Calculated properties

Crystal; Symmetry; System; Theory; Result; experiment
Mg-Pt-Ga compound MgPt5Ga; P4/mmm, No. 123; Al_Ga center, 1-in-4 replacement; PET-OMAD-S (machine-learned potential); substitution energy -0.65 eV; -
strontium magnesium phosphide (SrMg5P4); P-3m1, No. 164; -; DFT-PBEsol; volume 20.9 Å³/atom; -
ZrW2O8; P-3m1; sheet, 2 layers; HSE12s+SOC; calculated smallest direct gap 5.117 eV; bulk ZrW2O8 (P213): band gap = 4.0 eV (powder)
Co-Ni-Cu compound CoNi2Cu; I4/mmm, No. 139; (100) slab, t_film = 3.5 Å; DFT (LDA); magnetic moment 0.72 μB/atom; -
Sc4SbTeS2; P2/m, No. 10; -; DFT-PBEsol; formation energy -1.54 eV/atom; -
BaPb2F5I; P4/nmm; (100) surface, 6.0 Å film; DFT (r2SCAN); electron affinity 3.09 eV; -
ordered In0.5Al0.5O; R-3m, No. 166; neutral V_In center, 28-site supercell, all Δμ = 0 relative to the elemental phases; DFT-PBEsol; formation energy 2.62 eV; -
strontium cadmium phosphide (Sr2Cd2P3); C2/m, No. 12; -; DFT-PBEsol; volume 23.7 Å³/atom; -